First-principles data

Q: What does r²SCAN give for Nb₂Ru₂CN (space group Imma, no. 74)?
A: The electronic DOS in a window of about ±0.4 eV centered on the Fermi energy is 0.605 states/eV per atom, the polycrystalline shear modulus in the Voigt-Reuss-Hill approximation is 169.0 GPa, the Hill-averaged Young's modulus is 425.9 GPa, the Poisson's ratio from the Hill-averaged bulk and shear moduli is 0.260, the longitudinal wave speed c_L in a polycrystal is 7.423 km s⁻¹ and the polycrystalline transverse sound velocity is 4.227 km s⁻¹.